crystal  case  theory  remark  energy relative to the bulk rutile (P42/mnm) phase and free HCl and H2O at 0 K [meV per cation]  ΔE_bulk of the parent crystal vs. rutile (P42/mnm) [meV per cation]
free-standing (112)-oriented anatase TiO2 film (I41/amd, 6 cation layers thick)  Cl substituted for O at 2 Cl per O, 1 O replaced per 29 Å² on each face  PBEsol on r²SCAN+rVV10 geometries  not checked against measurements; these methods wrongly put other TiO2 phases below rutile  78.4  -63.4